First-principles data

crystal  symmetry  case  method  remark  result
BaSrPtZn  R3m, no. 160  -  PBEsol  -  bulk modulus 23 GPa
TiSnPtS₆  P3m1, no. 156  -  LC-ωPBE  -  theoretical smallest direct gap 5.536 eV
SrAg₂PbS₄  I4̄2m, no. 121  [100] axis strained uniaxially by +1.5%  r2SCAN  -  volume 24 Å³/atom
Bi₂STeI₂  P3m1, no. 156  -  r2SCAN+rVV10  -  mean electron mass 1.34 m_e
BaLaCu₄  P6/mmm, no. 191  -  PET-OMat-S (machine-learned potential)  -  lowest optical phonon at the zone centre (negative if imaginary) 61.86 cm⁻¹
Pb4Zr3O10  I4/mmm  -  HSE06  -  energy of formation -2.3 eV/atom
Ta₃Tl  P4/mmm, no. 123  -  HSE06  -  energy of formation 0.1 eV/atom
Al₂S₂IBr  Cm, no. 8  -  rVV10  without LO-TO splitting  top optical phonon 462 cm-1